* tetragonal TaIr₈(110) surface (I4/mmm), 11.6 Å slab: r²SCAN surface formation energy 2.97 J/m2
* tetragonal PdAu₄Ag₃(100) surface (I4/mmm), 4.0 Å slab: r²SCAN surface formation energy 1.15 J/m2
* tetragonal Co₂Pt₃Cu (P4/mmm): EAM (force field) C44 92.15 GPa, Poisson's ratio (Hill) 0.372, longitudinal sound speed in the polycrystalline material 4.290 km s⁻¹, transverse sound velocity vt of the polycrystalline aggregate 1.938 km s⁻¹, Debye temperature ΘD from the average sound velocity 277.7 K
* B2 VRu (Pm3̄m), Co on the vanadium site (Co_V), substituted fraction x = 1/16: r²SCAN (remark: doubtful: the cells may be in different spin or electronic states, so their differences needn't come from the stated change) energy of substitution -0.25 eV
* tetragonal NiAgIn₄ (P4/mmm), neutral Ni-site vacancy (VNi), 24-atom supercell, referenced to the pure elements: PBEsol formation energy E_f 0.77 eV
* MAX-phase V₂GaC(101̄0) surface, 12.6 Å slab: r²SCAN+SOC density of electronic states g(E) within roughly 0.2 eV on either side of the Fermi level 0.704 states/eV per atom
* monoclinic LaPdCuSn₂ (P2₁/m): PBEsol volume 21.5 A^3/atom
* hexagonal Ba₂Cu₆P₃(101̄0) surface (P6̄2m), 20.0 Å slab: r²SCAN+SOC (remark: doubtful: it includes the strain energy of another functional's geometry) surface formation energy 0.64 J/m2
* orthorhombic Ti₂Pd₃(100) surface (Cmcm), 14.1 Å slab: PBEsol work function φ 4.86 eV
* rhombohedral Mg₆In₈Ga(0001) surface (R3̄), 12.2 Å slab: HSE12 (remark: doubtful: it includes the strain energy of another functional's geometry) surface formation energy 0.43 J/m2
* monoclinic BaRhPdBi₂ (P2₁/m): PBEsol heat of formation -0.56 eV atom⁻¹
* tetragonal Zr₂PdAu₃ (P4mm): r²SCAN+SOC density of electronic states g(E) within roughly 0.4 eV on either side of the Fermi level 0.366 states/eV per atom
* orthorhombic Sc₂S₂Se(100) surface (Immm), 14.9 Å slab: GAM conduction band minimum below the vacuum level 3.86 eV
* hexagonal Zr₄GaSnN₂ (P6̄m2): AM05 density of electronic states g(E) within roughly 0.4 eV on either side of the Fermi level 0.418 states/eV per atom
* monoclinic SrCuNiF₆(100) surface (C2), 5.4 Å slab: r²SCAN+rVV10 conduction band minimum below the vacuum level 5.30 eV
* HfTaGe (P4/nmm), (101) surface, 10.2 Å film: r²SCAN+SOC (remark: doubtful: it includes the strain energy of another functional's geometry) surface formation energy 2.86 J/m2
* tetragonal Ta₅Mo₃ (P4/mmm), neutral Ta-site vacancy (VTa) (site 3 of 3), cell size N_atoms = 32: r²SCAN density of electronic states g(E) within roughly 0.4 eV on either side of the Fermi level 0.926 states/eV per atom
* Sr3SSe2 (Immm): WC (remark: doubtful) me* 0.38 m₀
* orthorhombic Ga₂BiSbO₈ (Cmmm), neutral Ga on the Bi site (GaBi), cell size N_atoms = 48: HSE06 (remark: doubtful) calculated largest gap near EF 1.433 eV
* LuPd2Si2 (I4/mmm), neutral Pd interstitial, 25-atom cell, from the pure elements: PBEsol formation energy E_f 1.41 eV
* monoclinic SrIrO₄ (C2/c): r²SCAN heat of formation -1.55 eV atom⁻¹
* tetragonal AgCu₂ (I4/mmm): r²SCAN a-axis length 2.746 Å, lattice constant c 10.69 Å, mass per unit volume 9.682 g/cm^3, average nearest-neighbour interatomic distance 2.560 Å, shortest interatomic distance d_min 2.481 Å
* trigonal Ba₂SrFe₂PbO₉ (P3̄m1): SevenNet-l3i5 (machine-learned potential) polycrystalline shear modulus in the Voigt-Reuss-Hill approximation 57.31 GPa, Young's modulus (Voigt–Reuss–Hill average) 147.7 GPa, C11 194.5 GPa, C12 77.97 GPa, C13 76.42 GPa, C33 199.9 GPa
* Sc₅NiAg₄, (110) thin film, about 9 Å thick, orientation given in the ordered crystal's axes, with copper in place of the outermost silver: PBEsol work function φ 3.38 eV
* orthorhombic CuFeCoSnGe (Pmma): PBEsol+SOC calculated VBM–CBM gap 0.00 eV
* hexagonal Ba₅Al₅P (P6̄m2): PBEsol density of electronic states g(E) within roughly 0.4 eV on either side of the Fermi level 0.429 states/eV per atom
* wurtzite MgSe (P63mc), Ir substituting for Mg, 2.78% Ir: LDA net magnetic moment of the simulation cell (spin only) 3 μ_B, maximum atom-resolved spin moment 1.786 μ_B
* tetragonal Ti₃Pt₅ (P4/mmm), neutral Pt-site vacancy (VPt) (next to 5 Pt and 5 Ti), cell size N_atoms = 32: LDA density of electronic states g(E) within roughly 0.4 eV on either side of the Fermi level 0.671 states/eV per atom
* Hf2Zr4S3 (P-1): r²SCAN transverse sound velocity vt of the polycrystalline aggregate 2.769 km s⁻¹, Debye temperature ΘD from the average sound velocity 339.8 K
* monoclinic ordered Hg₀.₄Zn₀.₆Se (Cm), Cl on the Se site (ClSe) (site 2 of 5), substituted fraction x = 1/15: PBEsol+D3 calculated HOMO-LUMO energy gap ΔEHL 0.000 eV
* orthorhombic HfCoAl₂ (Cmcm): PBEsol density of electronic states g(E) within roughly 0.2 eV on either side of the Fermi level 0.498 states/eV per atom, polycrystalline shear modulus in the Voigt-Reuss-Hill approximation 77.77 GPa, Young's modulus (Voigt–Reuss–Hill average) 198.2 GPa, Poisson's ratio (Hill) 0.274, longitudinal sound speed in the polycrystalline material 5.589 km s⁻¹, transverse sound velocity vt of the polycrystalline aggregate 3.116 km s⁻¹
* rhombohedral Hf₂ZrNbN₄(112̄0) surface (R3̄m), 7.9 Å slab: PBEsol surface formation energy 2.88 J/m2